Calculated properties

rutile SnO2 in P42/mnm, Rh on Sn's site, charge +1, spin 1, about D2h symmetry, nucleus: Sn with 6 O at 2.06 to 2.07 Å, 4.77 Å from the atom with the most spin, mean of 4 alike
functional: PBEsol on HSE06 geometries
remark: the isotropic part lacks core polarization
Fermi contact term of the ¹¹⁹Sn hyperfine interaction: 3.56 MHz
¹¹⁹Sn dipolar hyperfine coupling T (A∥ = a<sub>iso</sub> + 2T): -0.23 MHz